Calculated properties

amorphous InGaZnO4, Zn atom (bonded to 3 O and 1 H; to 4 O without the defect; 1.86 Å from the defect) at an O vacancy holding one H (charge +1; as H on metal; the missing O was bonded to 1 In, 1 Ga and 1 Zn; nearest metals Ga at 2.0 Å, Zn at 2.0 Å, In at 2.5 Å, Zn at 3.2 Å and In at 3.4 Å); r2SCAN (remark: such values missed their lab check; a learned potential made the glass); C_Q(⁶⁷Zn) -25.1 MHz; electric-field-gradient (EFG) asymmetry η 0.42